Calculated properties

| Compound | Symmetry | System | Theory | Density of states within about 0.2 eV of the Fermi level [states/eV per atom] | Largest spin moment on one atom [μB] |
|---|---|---|---|---|---|
| Cr$_{2}$V$_{5}$Ti | I4/mmm, No. 139 | on the lattice of TiV5W2 | WC | 1.759 | 0.000 |